Crystal; Space group; Case; Functional; Remark; Result
distorted, bare (100) slab of cubic TaN; -; "surface Ta atom (bonded to 5 N, and to N of the adsorbate; 0.6 Å below the adsorbate-free surface's top heavy atom; one of 2 alike) beside intact adsorbed N2H4, adsorbate coverage of 0.65 per nm²"; RPBE ΔSCF on r2SCAN+rVV10 geometries; "its lab check passed, but had no case like this; the thin slab distorts; the surface is metastable, as it has a lower form; the slab is probably too thin, so it may be 0.4 eV off"; Ta 4f7/2 binding energy shift relative to the substrate peak -0.26 eV
the reaction Ir(cod)* + O* → Ir* + cyclo[CH(O)CH2CH2CHCHCH2CH2CH]* on Ir(100); -; cod: 1,5-cyclooctadiene; RPBE//rev-vdW-DF2; only an estimate, as no saddle converged; ETS − EIS, with the reactants adsorbed separately as the initial state 2.82 eV
pristine Al(111) slab; -; "band of the rock of CH3 bonded to Si (mixed with the antisymmetric Si-C stretch of CH3 bonded to Si; the 2nd highest in wavenumber of 3 such; 2 modes per cell) at the reacting site after the step SiMe3(NMe2) → SiMe3* + NMe2*, in-plane cell area of 1.1 nm²"; r2SCAN+rVV10; "not checked against measurements; the product may have lower forms"; surface-normal component of the infrared intensity per cell 0.2 km/mol
wurtzite AlN(0001) film sandwiched between two Pd(001) electrodes under short-circuit boundary conditions; -; 8-cation-layer film, fcc Pd electrodes strained to the film's lattice, monodomain, sharp interfaces; PBEsol on r2SCAN+rVV10 geometries; the same calculation in HSE06 missed its lab check; "n-type Schottky barrier with polarisation pointing away from the interface 3.10 eV; Schottky barrier for electrons ΦBn (P toward the contact) 2.65 eV; Schottky barrier for holes ΦBp (P away from the contact) 1.11 eV; Φp (P pointing toward the interface) 1.55 eV"
Ir-site Ta at the [1-10] symmetric tilt Σ3 (112) grain boundary in CsCl-type IrAl; -; Ir-site substitution at the loosest site, GB area per solute 0.88 nm²; DFT (r2SCAN); not checked against measurements; bulk-to-segregation-site energy difference for the solute, substitutional in bulk IrAl as reference (negative = exothermic segregation) -1.06 eV
second transition state in the aqueous cleavage of the Si-N bond of SiCl(OH)2-NHSiH3 (a cluster model of nitride with leftover Cl) by two HF; -; "3 further explicit waters, etchant at 1 mol/L, its parts already together, associative path; at this point: H transfer"; B3LYP-D4/C-PCM; -; "distance between the central Si and the leaving N 1.791 Å; magnitude of the imaginary frequency ν‡ 952 1/cm"
wurtzite AlN; P63mc; Ge on Al's site next to Y on Al's site, charge 0, spin 1/2, about C1 symmetry, nucleus: Al with 4 N at 1.87 to 1.90 Å, 3.17 Å from the atom with the most spin; DD-PBE0 on HSE06 geometries; this charge is never the stable one; "quadrupole coupling constant CQ(²⁷Al) -1.95 MHz; integrated spin magnetization in the atom's Voronoi volume 0.011 electrons"
thermal ALD of Mo on Mo(111) from MoO2Cl2, then Al(CH3)3; -; doses: 10 Pa for 2 s then 100 Pa for 10 s, with 5 s purges; a mean-field microkinetic model on RPBE//rev-vdW-DF2 (worse than guessing on published processes); "this model missed its lab check; a real surface may go on oxidising; self-limited growth, with solid Al2O3 favoured; the cycles swing, perhaps falsely, and their mean is taken"; net Mo gain per ALD cycle at a substrate temperature of 400 °C 2.3 atoms/nm²